amorphous SiO2 surface bearing 4.1 OH per square nanometer, etch step (*O)2SiF2 + MeOH(g) → (*O)SiF2(OCH3) + *OH (MeOH breaking the Si-O back bond; once the site has reacted with 1 HF), Si site with initial bond lengths Si-F 1.57, 1.58 Å and Si-O 1.59, 1.61 Å, breaking the 1.61 Å bond, 1.45 nm² cell / r2SCAN+rVV10 (remark: one patch of a glass that a learned potential made; one site of one small amorphous model; the surface is metastable, as it has a lower form) / HOMO level of the slab before the etch step (E_vac = 0) -8.03 eV / lowest unoccupied level of the slab relative to the vacuum level before reaction -1.70 eV / dipole change Δμ per cell along the outward surface normal (TS minus starting surface) 0.11 e Å